DFT results

According to r2SCAN+rVV10, the reaction [C4H9S]* + Hf(NO3)4 → NO3* + [C4H9S]Hf(NO3)3 at a full inhibitor layer of butanethiol (bound by BuSH → C4H9S* + ½ H2; 6.1 per nm²), less one molecule per cell, on clean Cu(111) surface (1.48 nm² cell) (remark: not checked against measurements; from a constrained structure, not a true saddle; the products lie above the transition state) has a ΔE‡ relative to the separated reactants of 0.86 eV.

At the r2SCAN+rVV10 level, the reaction N-H* + Mo(NtBu)2(NMe2)2 → N-Mo(NtBu)2(NMe2)* + HNMe2 (Mo(NtBu)2(NMe2)2 = bis(tert-butylimido)bis(dimethylamido)molybdenum) at a full inhibitor layer of acetic acid (bound by AcOH + NH2* → C2H3O2* + NH3; 4.3 per nm²), less one molecule per cell, on amorphous Si3N4 with 4.3 NH2 and 4.3 NH per nm² (1.16 nm² cell) (remark: not checked against measurements; an unconfirmed saddle; its edge-sharing tetrahedra may be unusually reactive; one patch of a glass that a learned potential made; the slab has a lower form) shows a ΔE‡ relative to the separated reactants of 0.53 eV, an activation energy Ea referenced to the adsorbed state of 1.52 eV and a shift of the transition-state energy by the inhibitor, inhibited less uninhibited surface, each at its best site of 0.95 eV.

At the rev-vdW-DF2//r2SCAN+rVV10 level, the reaction [CH3O3S]* + MoCl5 → Cl* + [CH3O3S]MoCl4 at a full inhibitor layer of methanesulfonic acid (bound by MeSO3H + OH* → CH3SO3* + H2O; 3.4 per nm²) on amorphous SiO2 with 4.1 OH per nm² (1.45 nm² cell) (remark: not checked against measurements; a structure isn't fully relaxed; from a constrained structure, not a true saddle; one patch of a glass that a learned potential made; the slab has a lower form) shows a ΔE‡ relative to the separated reactants of 0.52 eV and an activation energy Ea referenced to the adsorbed state of 1.13 eV.

According to optB88-vdW//r2SCAN+rVV10, the reaction O-H* + Ru(tmm)(CO)3 → O-Ru(CO)3(tmm·H)* (Ru(tmm)(CO)3 = tricarbonyl(trimethylenemethane)ruthenium) at a full inhibitor layer of 3-hexyne (bound by hexyne + H* → C6H11*; 2.5 per nm²), less one molecule per cell, on amorphous HfO2 with 6.7 OH per nm² (1.19 nm² cell) (remark: not checked against measurements; from a constrained structure, not a true saddle; one patch of a glass that a learned potential made; the true top may be higher) has a ΔE‡ relative to the separated reactants of 0.34 eV, an activation energy Ea referenced to the adsorbed state of 1.35 eV and a shift of the transition-state energy by the inhibitor, inhibited less uninhibited surface, each at its best site of 0.09 eV.